{"compound": "ZrC", "space_group": "Fm-3m, No. 225", "system": "zinc diffusion via vacancies, substituting for Zr, as a complex with a vacant Zr site", "method": "optB86b-vdW on r2SCAN geometries", "remark": "the same calculation in r2SCAN missed its lab check; a lower path may be missing", "diffusion activation energy at constant vacancy concentration [eV]": 1.47}
{"compound": "initially bare rutile SnO2(110), after adsorbing 1.6 HF per nm²", "system": "reaction HF(g) → HF(surface, split or whole), 1.29 nm² cell", "method": "r2SCAN+rVV10", "remark": "not checked against measurements; sensitive to the slab's thickness", "average reaction energy from zero to this coverage [eV]": -2.32, "mean reaction energy between 0.8 nm⁻² and this coverage [eV]": -2.35}